Computed values

Compound & Symmetry & Theory & Remark & Result \\
\hline
ScNbSe4 & P1 & r2SCAN+rVV10 & the magnetic order is undecided & largest site-resolved magnetic moment 0.56 μ_B; saturation magnetisation μ_0M_s 0.07 T; modulus of the electron spin polarization P(E$_F$) 50 %; energy advantage of parallel spin alignment over the best alternative arrangement 0.0 meV per magnetic atom \\
Mg$_2$O & #164 & r²SCAN & - & density ρ 2.66 g/cm^3; ΔE vs. competing phases 259 meV per atom; crystal binding energy relative to isolated atoms 3.81 eV/atom; electronic density of states at the Fermi level N(E$_F$) 0.12 per eV per atom \\